{"compound": "Ag3GdTe3", "space_group": "R-3", "method": "r2SCAN+rVV10", "electric field gradient Vzz at Te [×10²¹ V/m²]": 9.10, "ηQ(Te)": 0.08}
{"compound": "ScZrTi2Bi2", "space_group": "I4mm", "method": "r²SCAN", "ΔEf [eV/atom]": -0.44}
{"compound": "Nb3Mn", "space_group": "Cmcm", "method": "r²SCAN", "number of electrons in occupied 4d states per Nb atom": 4.3, "niobium 4d band centre (filled states only, Fermi level at zero) [eV]": -1.89, "number of electrons in occupied 3d states per Mn atom": 5.6, "manganese 3d band centre (filled states only, Fermi level at zero) [eV]": -2.40}
{"compound": "InVBr2F", "space_group": "P4/mmm", "method": "r2SCAN+U", "density-of-states mass of conduction electrons [m_0]": 0.25, "Nc at room temperature [per cm³]": 3.1e+18, "energy of the next same-spin conduction band above the lowest conduction band [eV]": 1.12, "hole effective mass [m_0]": 7.3, "hole density-of-states effective mass [m_0]": 18, "300 K effective density of valence-band states NV [per cm³]": 1.9e+21}
{"compound": "In3Ni12Zr", "space_group": "P4/mmm", "method": "r²SCAN", "average Bader charge of Zr [e]": 1.57, "average Bader charge of Ni [e]": -0.27, "average Bader charge of In [e]": 0.54}
{"compound": "VMg4O5", "space_group": "I4/m", "method": "r2SCAN+U shifted to the HSE06 gap", "refractive index n (λ → ∞)": 1.80, "ion-clamped dielectric constant": 3.25, "n(589 nm)": 1.83, "long-wavelength birefringence": 0.028, "Δn at 589 nm": 0.034, "Abbe value": 47}
{"compound": "C16H18S2", "space_group": "P-1", "method": "r2SCAN+rVV10", "elastic modulus c24 [GPa]": 0.2, "elastic modulus c25 [GPa]": 0.8, "elastic modulus c26 [GPa]": -0.9, "elastic modulus c34 [GPa]": -7.1, "elastic modulus c35 [GPa]": 6.3, "elastic modulus c36 [GPa]": -0.8}
{"compound": "ScLa3Si2", "space_group": "Immm", "method": "r²SCAN", "perceptual lightness L*": 75, "color coordinate a*": 3, "b* (CIELAB color)": 3, "CIELAB chroma C*": 4}
{"compound": "InLa", "space_group": "Pmma", "method": "r²SCAN", "N(EF) [per eV per atom]": 0.36}
{"compound": "AlSrB3O7", "space_group": "Cmme", "method": "r²SCAN", "elastic modulus c11 [GPa]": 359, "elastic modulus c12 [GPa]": 119, "elastic modulus c13 [GPa]": 77.8, "elastic modulus c22 [GPa]": 465, "elastic modulus c23 [GPa]": 87.6, "elastic modulus c33 [GPa]": 402}
{"compound": "Pt2La6C", "space_group": "P2_1/c", "method": "r²SCAN", "plasma frequency [eV]": 1.74, "square root of the mean-square Fermi velocity [×10⁵ m/s]": 1.86, "λ × ρ0 [×10⁻¹⁶ Ω m²]": 32.9, "smallest principal plasma frequency [eV]": 1.66, "largest intraband plasma frequency [eV]": 1.85, "resistivity–mean free path product along the best axis [×10⁻¹⁶ Ω m²]": 29.8}
{"compound": "LaGa2Ge2", "space_group": "P-3m1", "method": "r²SCAN", "dNN(Ga–Ge) [angstrom]": 2.54, "dNN(La–Ge) [angstrom]": 3.16}
{"compound": "AlScY2", "space_group": "P4/mmm", "method": "r²SCAN", "N(EF) [per eV per atom]": 0.82}
{"compound": "YNiTe2", "space_group": "P2/m", "method": "r2SCAN+rVV10", "ΔEf [eV/atom]": -0.97}
{"compound": "NiY", "space_group": "Cmcm", "method": "r²SCAN", "reflectance at a wavelength of 450 nm [%]": 56, "reflectance at a wavelength of 550 nm [%]": 58, "reflectance at a wavelength of 633 nm [%]": 61, "reflectance at a wavelength of 650 nm [%]": 61}
{"compound": "CuCo2Ti", "space_group": "Fm-3m", "method": "r²SCAN", "calculated band gap [eV]": 0.00}